Calculated properties

As2Te3, sheet
functional: HSE06@PBE
electron affinity: 4.04 eV

SnO, sheet, -1.6% biaxial strain in its plane
functional: PBE
electron affinity: 2.96 eV

InGaS3, two-dimensional (2D) nanosheet, at the lattice parameters of InGaSe3
functional: PBE
remark: doubtful
electron affinity: 6.40 eV

CdCl2, two-dimensional (2D) nanosheet, in-plane ε_xx = ε_yy = +0.8%
functional: LAK
electron affinity: 3.89 eV

GeSe, two-dimensional (2D) nanosheet, in-plane ε_xx = ε_yy = -1%
functional: PBE+D3
remark: doubtful
electron affinity: 2.97 eV

CuF2, sheet
functional: PBEsol
electron affinity: 6.83 eV

Ga2TeSe, two-dimensional (2D) nanosheet, in-plane ε_xx = ε_yy = -0.5%
functional: HSE06
remark: doubtful
electron affinity: 3.98 eV

TeI, two-dimensional (2D) nanosheet, in-plane ε_xx = ε_yy = -1.5%
functional: r2SCAN
electron affinity: 4.50 eV